Calculated properties

With r2SCAN molecular dynamics, we obtain for the recoil ejection of NH from the surface of NH2/NH-terminated β-Si3N4(0001) (6.0 and 6.0 nm⁻², respectively) (entire NH fragment knocked perpendicularly away from the surface, initially held by 2 N–Si bonds with its N atom 2.35 Å lower than the highest atom, lateral cell area 1.50 nm², 0 K) (remark: not checked against measurements) an estimated residual outward kinetic energy of NH after escape, for a recoil energy of 11.26 eV of 0.14 eV, an estimated residual outward kinetic energy of NH after escape, for a recoil energy of 11.93 eV of 1.70 eV and an estimated residual outward kinetic energy of NH after escape, for a recoil energy of 13.34 eV of 3.85 eV.